Simulation summary

## RbAg2TlSe2 (space group P-3m1)
DFT (r2SCAN) results
computed smallest direct gap: 0.444 eV

## trigonal ordered Cd$_{0.125}$Mg$_{0.875}$S$_{0.75}$Se$_{0.25}$ (space group P3m1), +2% biaxial strain in the (0001) plane
hybrid DFT (HSE06) results
computed smallest direct gap: 3.409 eV
hole mass (harmonic mean over directions): 0.723 m_e
energy relative to the unstrained cell: 5.831 meV/atom
mean in-plane stress, positive in tension: 1.986 GPa

## orthorhombic FeSi$_{2}$ (iron disilicide) (space group Cmce), at 4 GPa
DFT-LDA results
computed smallest direct gap: 0.786 eV
expt.: FeSi2 (β, Cmce) at ambient pressure: smallest direct gap 0.85 eV (298 K, optical measurements)

## monoclinic ordered Sn$_{0.25}$Ge$_{0.75}$Se$_{0.75}$Te$_{0.25}$ (space group Pm), +2.25% shear strain between [010] and [100]
GW (G₀W₀@PBE) results
computed smallest direct gap: 0.976 eV